Formula & System & Theory & Remark & Bonded O–Hf distance [Å] & O–Hf bond length to the adsorbate [Å] & H···acceptor distance of the hydrogen bond accepted from O [Å] \\
\hline
hydroxylated monoclinic HfO2(-111), with 2.3 terminal OH and 2.3 bridging OH per nm² & surface O atom (bonded to Hf, and to Hf of the adsorbate; accepting an H bond from O; level with the adsorbate-free surface's top heavy atom) beside the adsorbed product of the step O-Hf(C5H5)(NMe2)2* + O3 → O-Hf(NMe2)2(C5H5O3)* (earlier: HfCp(NMe2)3 binds at O-H and loses NMe2 as HNMe2), coverage 0.76 per nm² & r2SCAN+rVV10 & the product may have lower forms & 2.04 & 1.90 & 2.00 \\